According to DFT-r2SCAN, Pd_Ga in CuAu-ordered Ga0.5Al0.5As in No. 115 (atomically ordered alloy) has a shortest Pd–As separation, defect charge -2 of 2.45 Å and a distance of the Pd atom from the lattice site, charge -2 of 0.03 Å.